NbSi4V (No. 3)
functional: r²SCAN
E_form: -0.47 eV per atom

Ho4PtSi3 (No. 25)
functional: r²SCAN
E_form: -1.01 eV per atom